LAK gives full-Heusler InNi2Ti a near-Fermi-level density of states (DOS, window half-width ≈ 0.2 eV) of 0.815 states/eV per atom and a Fermi-surface average of v_F of 3.051 10⁵ m/s. PBE+D3(BJ) predicts that SnOS (space group P4/nmm) has an enthalpy of formation of -0.77 eV per atom. MACE-MPA-0 (machine-learned potential) gives InAuBaAs2 (space group P3m1) (-3% [0001] uniaxial strain) (remark: without LO-TO splitting) a highest optical phonon frequency at Γ of 171 cm-1. MACE-MPA-0 (machine-learned potential) gives InZnScO4 (space group R3m) a c44 of 52.46 GPa. GW (G0W0 from LDA) predicts that TiSiO4 (space group Cmmm) has a calculated lowest direct band-gap energy E_dir of 2.869 eV. rev-vdW-DF2 predicts that Ge4Se3Te (space group Pm) ((001) biaxial strain, ε = -1%) (remark: doubtful: the gap is so narrow that the bands may be inverted) has an electron effective mass m* of 0.23 m_0. DFT-LDA gives SrIn2 (space group P6/mmm) (remark: doubtful: it relaxed to a cell whose proportions differ from the given one's by over 8%) a B_0 of 40 GPa. GGA-PBEsol predicts that TaAlBa2O6 (space group P4/mmm) (under biaxial strain of +2% in the (001) plane, other dimensions fixed) (remark: doubtful) has a hole effective mass (harmonic mean over directions) of 1.341 m_0.